DFT results

Pd₄V₃Ta (No. 107) by DFT-LDA (remark: doubtful: it includes the strain energy of another functional's geometry) => energy of formation -0.19 eV per atom
ZnCuPt₂ (No. 139) by DFT-LDA (remark: doubtful: it includes the strain energy of another functional's geometry) => energy of formation -0.40 eV per atom
Ag₂Cu₂Ni (No. 8) by DFT-LDA (remark: doubtful: it includes the strain energy of another functional's geometry) => energy of formation 0.16 eV per atom
LuCoF6 (R-3) by DFT (PBEsol) => energy of formation -2.83 eV per atom
Al₂In₃NAs₄ (No. 44) by DFT (PBEsol) => energy of formation -0.29 eV per atom
CdCaK₂P₂ (No. 115) by DFT-LDA => energy of formation -0.73 eV per atom
ordered SnSe₀.₅S₁.₅ (No. 166) by r²SCAN+rVV10 => energy of formation -0.55 eV per atom
ordered CaSe₀.₂₅Te₀.₇₅ (No. 65) by r²SCAN+SOC (remark: doubtful: it includes the strain energy of another functional's geometry) => energy of formation -2.00 eV per atom
CdMg₂BN₃ (No. 194) by PET-OMat-S (machine-learned potential) => energy of formation -0.56 eV per atom
Li₄Cs₄PoTe₃ (No. 107) by PET-MAD-S 1.6 (machine-learned potential) => energy of formation -1.25 eV per atom
ZrRhAl2 (P4/mmm) by optB88-vdW => energy of formation -0.64 eV per atom
RbAsTe₂ (No. 160) by DFT (PBEsol) => energy of formation -0.39 eV per atom
BiMgKBr₆ (No. 149) by PET-OMat-S (machine-learned potential) => energy of formation -1.38 eV per atom
Mg3AuN (Pm-3m) by r²SCAN+SOC => energy of formation -0.67 eV per atom
ordered Mg₀.₅Hg₀.₅MoN₂ (No. 164) by optB88-vdW (remark: doubtful: it includes the strain energy of another functional's geometry) => energy of formation -0.78 eV per atom
Al₂NiPtCo₂ (No. 99) by LAK (remark: doubtful: it includes the strain energy of another functional's geometry) => energy of formation -0.31 eV per atom
NiTi₂ (No. 139) by MS-B86bl => energy of formation -0.31 eV per atom [experiment: NiTi2 (cubic, Fd-3m): formation enthalpy = -80.8 kJ/mol (298 K)]
GaAlP2 (Pmc21) by PET-MAD-S 1.6+D3(BJ) (machine-learned potential) => energy of formation -0.61 eV per atom
HfZrAg2Cu2Al2 (P-4m2) by hybrid DFT (HSE06) (remark: doubtful: it includes the strain energy of another functional's geometry) => energy of formation -0.21 eV per atom
Au2Al (P-62m) by DFT (r2SCAN) => energy of formation -0.25 eV per atom [experiment: Au2Al (γ): formation enthalpy = -104.7 kJ/mol]
ordered Hf₀.₅Ti₀.₅Se₁.₂₅S₀.₇₅ (No. 1) by r²SCAN+rVV10 => energy of formation -1.53 eV per atom
Ga₃Ag₂Ba (No. 191) by DFT (r2SCAN) => energy of formation -0.28 eV per atom
ZnSrBa₂ (No. 99) by DFT (r2SCAN) => energy of formation -0.08 eV per atom
Hg₄ZnMgS₅Se (No. 8) by PET-OMAD-S (machine-learned potential) => energy of formation -0.48 eV per atom